{"formula": "Hf2PtAl3", "sg": "R-3m, #166", "case": "(01-12)-oriented surface, top layer a half layer of Al, then Hf", "xc": "DFT-r2SCAN", "work function [eV]": 4.02}
{"formula": "Al4SnO7", "sg": "Pmn21, #31", "case": "(1 1 0)-oriented surface, top layer Al, then O, from the bulk band edges", "xc": "DFT-r2SCAN", "ionization energy [eV]": 7.08}
{"formula": "Mo3Se3Te", "sg": "R-3", "case": "random alloy", "xc": "DFT-r2SCAN", "volume [Å³/atom]": 23.3}
{"formula": "Be5Te3Se2", "sg": "I-4m2", "case": "Sb on Te's site, site 2c at 0 0.5 0.25, in the growth that favours it most", "xc": "r²SCAN with HSE06 band edges", "remark": "further charges may be stable", "formation energy with Fermi level at valence band top (charge 0) [eV]": 1.08, "formation energy with Fermi level at valence band top (charge -1) [eV]": 1.92}
{"formula": "InSiSe3", "sg": "P-31m, #162", "case": "hydrogen at an interstitial site (H_i)", "xc": "r²SCAN+rVV10 with HSE06 band edges", "transition level above valence band (+1/-1) [eV]": 1.36, "transition level below conduction band (+1/-1) [eV]": 0.27}
{"formula": "InP", "case": "Ni migration by the interstitial mechanism, zinc-blende, charge 0", "xc": "RPA+ on HSE06's orbitals", "migration barrier (in all three dimensions) [eV]": 0.74}
{"formula": "TiFeRhAl", "sg": "F-43m, #216", "case": "aluminum-site silicon (Si_Al), optimal growth conditions for forming the defect", "xc": "r²SCAN with HSE06 band edges", "formation energy with Fermi level in mid gap [eV]": 1.02}
{"formula": "CaY2O4", "sg": "Pnma", "case": "(100) surface, ending in half a plane of Ca over O, O, Y, YO, O, O, YO, Y, O, O, 2 Ca and O, from the bulk band edges", "xc": "DFT-r2SCAN", "electron affinity [eV]": 0.39}
{"formula": "β-bismuth tetratitanate", "xc": "DFT-r2SCAN", "nearest neighbours (Ti–O) [Å]": 1.80, "nearest neighbours (Bi–O) [Å]": 2.14}
{"formula": "α-C2SH (Ca2SiO3(OH)2)", "case": "(0 0 1)-oriented surface, top layer a half layer of O, then H, O, Si, Ca, 2 O and H, from the bulk band edges", "xc": "DFT-HSE06", "ionization energy [eV]": 7.56}
{"formula": "β-barium tetraborate", "xc": "DFT-r2SCAN", "formation energy [eV/atom]": -2.81}
{"formula": "Tm6Ni2Ga", "sg": "Immm, #71", "case": "(1 0 1)-oriented surface, top layer Ga, then TmNi", "xc": "DFT-r2SCAN", "work function [eV]": 3.93}
{"formula": "Cu2TiTe3", "sg": "C2/m, #12", "case": "neutral vacant titanium site (Va_Ti), Ti-rich conditions", "xc": "DFT-r2SCAN", "unrelaxed formation energy [eV]": 3.73, "change of net moment [μB]": 0.0}
{"formula": "Cs3NpO2Cl4", "sg": "C2/c, #15", "case": "(1 0 0)-oriented surface, top layer a half layer of Cs, then Cl", "xc": "r²SCAN+rVV10", "surface energy [J/m2]": 0.24}
{"formula": "Li23Sr6", "sg": "Fm-3m", "case": "(110) surface, ending in 2 Li over 2 Sr", "xc": "DFT-r2SCAN", "work function [eV]": 2.87}
{"formula": "2H-tungsten diselenide", "case": "(0001)-oriented surface, top layer Se, then W, from the bulk band edges", "xc": "r²SCAN+rVV10", "electron affinity [eV]": 3.91, "lab value": "WSe2 (P63/mmc): electron affinity 4 eV (n-type)"}
{"formula": "YAu", "sg": "Cmcm, #63", "case": "(1 1 0)-oriented surface, top layer Au, then Y", "xc": "DFT-r2SCAN", "outer atoms move out from slab middle (Au) [Å]": -0.17}
{"formula": "Ba2GeSe2S2", "sg": "P21/m", "case": "(010) surface, ending in Se over Ba2GeS2", "xc": "r²SCAN+rVV10", "tensile surface stress averaged over directions [N/m]": 0.0}
{"formula": "α-cesium chloride", "sg": "Pm-3m, #221", "case": "(2 1 1)-oriented surface, top layer CsCl, then CsCl, from the bulk band edges", "xc": "r²SCAN+rVV10", "electron affinity [eV]": 0.25}
{"formula": "CaIrO3", "sg": "Cmcm", "case": "Ca migration by the interstitial mechanism, path: the easiest that leads in all three directions", "xc": "r²SCAN on a learned potential's paths", "migration barrier in all three directions [eV]": 2.06}
{"formula": "moskvinite-(Y) (KNa2YSi6O15)", "case": "oxygen-site nitrogen (N_O), 8h site at (0, 0.12, 0.41)", "xc": "r²SCAN with HSE06 band edges", "remark": "further charges may be stable", "unpaired electrons (charge 0)": 1, "unpaired electrons (charge -1)": 0.00}
{"formula": "Na4P4O8N4H4·2H2O", "sg": "C2/c, #15", "case": "(1 0 -1)-oriented surface, top layer H, then H, NaO and O", "xc": "DFT-r2SCAN", "calculated gap at face [eV]": 5.15}
{"formula": "β-zirconium oxide phosphate", "case": "(1 0 0)-oriented surface, top layer 2 O, then Zr2O5P2, from the bulk band edges", "xc": "DFT-r2SCAN", "electron affinity [eV]": 3.29}
{"formula": "Ba13Sn8Si6As22", "sg": "I-42m, #121", "case": "arsenic-site oxygen (O_As), 8g (0.19, 0, 0.5), in the defect's most favourable growth limit", "xc": "r²SCAN+rVV10 with HSE06 band edges", "remark": "further charges may be stable", "formation energy with Fermi level at valence band top (charge +1) [eV]": 0.75, "formation energy with Fermi level at valence band top (charge -1) [eV]": 2.91}
{"formula": "Fe3Sb4O6F6", "sg": "R3m", "xc": "r²SCAN+U", "net magnetic moment [μB/atom]": 0.00}
{"formula": "Ba3In4O9", "sg": "R32, #155", "case": "vacant oxygen site (Va_O)", "xc": "DFT-HSE06", "remark": "further charges may be stable; The perfect crystal gains by a distortion that a defect or a carrier set off in another calculation, so it is probably unstable at 0 K, and these numbers are for the undistorted form", "transition level above valence band (+2/+1) [eV]": 2.66, "transition level below conduction band (+2/+1) [eV]": 0.42, "transition level above valence band (+1/0) [eV]": 2.68, "transition level below conduction band (+1/0) [eV]": 0.40}
{"formula": "fcc palladium", "case": "dilute Ti dopant", "xc": "DFT-r2SCAN", "remark": "it replaces Pd", "heat of solution from its element [eV]": -3.12, "heat of solution at saturation [eV]": 0.09, "change of volume [Å³ per solute atom]": -1.3, "solute moment [μB]": -0.2}
{"formula": "CaCdSn2Se4", "sg": "P2/m, #10", "case": "calcium-site lithium (Li_Ca), optimal growth conditions for forming the defect", "xc": "r²SCAN+rVV10 with HSE06 band edges", "formation energy with Fermi level at valence band top (charge 0) [eV]": 0.03, "formation energy with Fermi level at valence band top (charge -1) [eV]": 0.03}
{"formula": "Cu2SiS3", "sg": "Cmc21, #36", "case": "copper-on-silicon antisite defect (Cu_Si)", "xc": "r²SCAN with HSE06 band edges", "remark": "further charges may be stable", "unpaired electrons (charge 0)": 1, "unpaired electrons (charge -1)": 0.00, "unpaired electrons (charge -2)": 1, "unpaired electrons (charge -3)": 0.00}
{"formula": "La3AgO6", "sg": "P2/m, #10", "case": "oxygen-site chlorine (Cl_O), Wyckoff 4o, x = 0.14, y = 0.25, z = 0.83", "xc": "DD-RSH-CAM", "transition level above valence band (+1/0) [eV]": 2.12, "transition level below conduction band (+1/0) [eV]": 1.31, "transition level above valence band (0/-1) [eV]": 2.57, "transition level below conduction band (0/-1) [eV]": 0.86}
{"formula": "boron nitride (BN)", "sg": "F-43m, #216", "case": "carbon-vacancy pair (C_B–Va_N)", "xc": "DFT-HSE06", "remark": "C_B–v_N can rearrange into a lower defect", "net spin moment (charge +2) [μB]": 0, "net spin moment (charge +1) [μB]": 1, "net spin moment (charge 0) [μB]": 0}
{"formula": "FeIn(AsO4)2", "sg": "I-4m2, #119", "case": "(1 0 1)-oriented surface, top layer In, then 2 O, from the bulk band edges", "xc": "DFT-HSE06", "ionization energy [eV]": 9.80}